DFT (r2SCAN) gives a (10-10) film of Ti6SnSb2 (about 12 Å thick (on the ordered crystal's own axes), with Zr for the outermost Ti) (remark: doubtful: the cells may be in different spin or electronic states, so their differences needn't come from the stated change) an electronic DOS in a window of about ±0.2 eV centered on the Fermi energy of 0.673 states/eV per atom.
HSE03 predicts that a neutral Rh-site vacancy (site 1 of 2) in Rh₃Cu (I4/mmm) (32-atom host supercell) has an electronic DOS in a window of about ±0.4 eV centered on the Fermi energy of 0.895 states/eV per atom.
DFT (r2SCAN) gives a Sr atom occupying a Sc lattice site in ScAlO₃ perovskite (Pnma) (1-in-8 replacement) a M_tot per cell of 1 Bohr magnetons and a largest single-site spin moment (m_max) of 0.151 Bohr magnetons.
DFT (r2SCAN) gives a Cr atom occupying a Cu lattice site in beta-PdCu (1-in-16 replacement) (remark: doubtful) an electronic DOS in a window of about ±0.4 eV centered on the Fermi energy of 0.675 states/eV per atom.
r²SCAN+SOC gives the (001) surface of AgNO3 (P21212) (5.1 Å film) a γ_surf of 0.2 J m⁻².
rev-vdW-DF2 predicts that MgAsSe₃ (R3̄) has a strong optical absorption onset E_onset at 10 μm⁻¹ of 1.488 eV, a reflectivity R(λ = 589 nm) of 35.28 %, a n(589 nm) of 3.322, an imaginary refractive index (589 nm) of 1.360, a n(193 nm) of 2.078 and an imaginary refractive index (193 nm) of 1.917.
rev-vdW-DF2 predicts that CaPt₂GeSi (P4/nmm) (remark: doubtful: it includes the strain energy of another functional's geometry) has a formation energy of -0.8 eV atom⁻¹.
vdW-DF-C09 predicts that the (101̄0) face of Hf₂ZrMo₃N₆ (P6̄2m) (8.8 Å thick film) (remark: doubtful: it includes the strain energy of another functional's geometry) has a γ_surf of 2.8 J m⁻².
rev-vdW-DF2 predicts that the (110) face of AgCuAl₃ (I4mm) (11.9 Å thick film) has a work function Φ of 4.6 eV.
optPBE-vdW gives the (11-20) surface of Cd4ZnSe5 (R3m) (4.2 Å film) (remark: doubtful: it includes the strain energy of another functional's geometry) a γ_surf of 0.3 J m⁻².
hybrid DFT (HSE06) gives the (001) face of IrPTe (Pbca) (18.3 Å thick film) an ionization energy of 5.2 eV.
WC predicts that Mg5Se4Te (I-4m2) has a mh* (harmonic average over directions) of 0.702 mₑ.
hybrid DFT (HSE06) gives the (101) surface of TiCuSn4 (P4/mcc) (4.2 Å film) (remark: doubtful: it includes the strain energy of another functional's geometry) a γ_surf of 0.6 J m⁻².
DFT (r2SCAN) gives Nb₃VCr₂Co₂ (I4mm) (remark: doubtful: a missing or small moment may come from starting with too little spin, or none) a bulk modulus B of 220 GPa.
r²SCAN+SOC gives an In atom occupying a Pd lattice site (next to 4 Ca and 8 Pd) in CaTaPd₆ (P4/mmm) (1-in-24 replacement) (remark: doubtful) an electronic DOS in a window of about ±0.4 eV centered on the Fermi energy of 0.192 states/eV per atom.
DFT (r2SCAN) gives the (101̄0) face of W₃Mo₃Al₂ (R32) (6.0 Å thick film) a γ_surf of 3.2 J m⁻².